{"formula": "WCo2Al", "sg": "Fm-3m", "case": "treated as non-magnetic", "xc": "PBE", "relative energy (reference: run with ferromagnetic initial moments) [meV per Co atom]": 72.89}
{"formula": "Hf2Co12P7", "sg": "P-6", "case": "opposite spins on successive (0001) layers", "xc": "LDA", "remark": "doubtful: it includes the strain energy of another functional's geometry", "relative energy (reference: run with ferromagnetic initial moments) [meV per Co atom]": -0.03}
{"formula": "Co2ZrSnH6", "sg": "Amm2", "case": "no spin", "xc": "LDA", "remark": "doubtful: it includes the strain energy of another functional's geometry", "relative energy (reference: run with ferromagnetic initial moments) [meV per Co atom]": -2.27}
{"formula": "Ba3SrCo4O12", "sg": "Pm", "case": "no spin", "xc": "r²SCAN", "remark": "doubtful: it includes the strain energy of another functional's geometry", "relative energy (reference: run with ferromagnetic initial moments) [meV per Co atom]": 211.8}
{"formula": "tetragonal Ba2CoSi2O7", "case": "treated as non-magnetic", "xc": "r²SCAN", "remark": "doubtful: it includes the strain energy of another functional's geometry", "relative energy (reference: run with ferromagnetic initial moments) [meV per Co atom]": 2306}
{"formula": "CoBr2", "sg": "P-3m1", "case": "no spin", "xc": "LDA", "relative energy (reference: run with ferromagnetic initial moments) [meV per Co atom]": -23.35}
{"formula": "shandite-type Co3Sn2S2", "case": "treated as non-magnetic", "xc": "PBE", "relative energy (reference: run with ferromagnetic initial moments) [meV per Co atom]": 17.19}
{"formula": "Co3Si", "sg": "P63/mmc", "case": "treated as non-magnetic", "xc": "PBE", "remark": "doubtful: it includes the strain energy of another functional's geometry", "relative energy (reference: run with ferromagnetic initial moments) [meV per Co atom]": 10.40}
{"formula": "CoAg2Al2", "sg": "R-3m", "case": "opposite spins on successive (0001) layers", "xc": "WC", "remark": "doubtful: it includes the strain energy of another functional's geometry", "relative energy (reference: run with ferromagnetic initial moments) [meV per Co atom]": 5.27}
{"formula": "Lu2CoIn3", "sg": "P63/mmc", "case": "treated as non-magnetic", "xc": "PBE", "remark": "doubtful: it includes the strain energy of another functional's geometry", "relative energy (reference: run with ferromagnetic initial moments) [meV per Co atom]": 0.40}
{"formula": "Ag3Co3Sn2", "sg": "R3m", "case": "treated as non-magnetic", "xc": "PBEsol", "remark": "doubtful: it includes the strain energy of another functional's geometry", "relative energy (reference: run with ferromagnetic initial moments) [meV per Co atom]": 29.72}
{"formula": "BaCoSO", "sg": "Cmcm", "case": "opposite spins on successive (001) layers", "xc": "PBE", "remark": "doubtful: it includes the strain energy of another functional's geometry", "relative energy (reference: run with ferromagnetic initial moments) [meV per Co atom]": -52.73}
{"formula": "H4CoO2BrCl", "sg": "Cm", "case": "treated as non-magnetic", "xc": "TPSS", "relative energy (reference: run with ferromagnetic initial moments) [meV per Co atom]": 1003}
{"formula": "LuYCo4", "sg": "F-43m", "case": "treated as non-magnetic", "xc": "PBEsol", "remark": "doubtful: it includes the strain energy of another functional's geometry", "relative energy (reference: run with ferromagnetic initial moments) [meV per Co atom]": 18.21}
{"formula": "CoPd", "sg": "P3m1", "case": "treated as non-magnetic", "xc": "r²SCAN", "remark": "doubtful: it includes the strain energy of another functional's geometry", "relative energy (reference: run with ferromagnetic initial moments) [meV per Co atom]": 737.3}
{"formula": "ThCr2Si2-type BaCo2As2", "case": "treated as non-magnetic", "xc": "PBE", "relative energy (reference: run with ferromagnetic initial moments) [meV per Co atom]": 19.94}